Q: What does rVV10 give for Au2Al2Se3S (space group Pm)?
A: The formation energy is -0.6 eV per atom.

Task: estimate the DFT-PBEsol result for Zr4Au (space group I4/mmm).
Answer: resistivity times mean free path, ρλ (along c) 21.36 10⁻¹⁶ Ω m², Poisson's ratio (Hill average) 0.336, longitudinal speed of sound in a polycrystal 4.373 km/s, transverse speed of sound in a polycrystal 2.174 km/s and elastic Debye temperature 263.1 K

Q: What does r2SCAN+D3(BJ) give for Zr2PtSe3STe2 (space group Cm) (remark: doubtful)?
A: The electron effective mass is 1.67 electron masses.

Q: What does DFT-PBEsol give for NaKTa2S4 (space group P-3m1)?
A: The elastic Debye temperature is 367.9 K.

Task: estimate the mBEEF result for RuPt3 (space group P4/mmm).
Answer: theoretical band gap 0.0 eV

Task: estimate the rev-vdW-DF2 result for PtIr2Cu3 (space group P-6m2) ((0001) biaxial strain, ε = +1.5%).
Answer: volume 14 Å³ per atom

Q: What does PBEsol+DMFT give for NbWSi (space group Fmmm)?
A: The theoretical band gap is 0.0 eV.

Task: estimate the DFT-PBEsol result for Cd4Zn3S6Se (space group R3m).
Answer: formation energy -0.7 eV per atom

Q: What does hybrid DFT (HSE06) give for Mo5PtAl2 (space group P-4m2) (lattice parameters set to Mo5CuAl2 values)?
A: The theoretical band gap is 0.0 eV.

Task: estimate the DFT-PBEsol result for fluorite-type CoSi2 (space group Fm-3m) (-1% biaxial strain in the (111) plane).
Answer: phonon-limited resistivity at 300 K 9 μΩ cm
As measured, unstrained CoSi2 (fluorite, Fm-3m) has a resistivity of 15 μΩ cm (298 K, approximate).

Task: estimate the Stillinger-Weber (force field) result for Cd2HgZn3Se6 (space group P3m1).
Answer: bulk modulus 60 GPa

Q: What does r2SCAN+D3(BJ)-ATM give for Ba2NbSnO6 (space group Fm-3m)?
A: The formation energy is -2.8 eV per atom.